Compound & Case & Functional & Remark & Quadrupole coupling C_Q of ¹⁷O [MHz] & Field-gradient asymmetry η \\
\hline
amorphous InGaZnO4 of low density (4.75 g/cm³) & O atom (bonded to 1 In and 2 Ga; 3.32 Å from the defect) at an O vacancy (charge 0; the missing O was bonded to 3 In and 1 Ga; nearest metals In at 2.0 Å, Ga at 2.0 Å, In at 2.2 Å, In at 2.5 Å and Zn at 3.5 Å) & r2SCAN & such values missed their lab check; a learned potential made the glass & 4.21 & 0.44 \\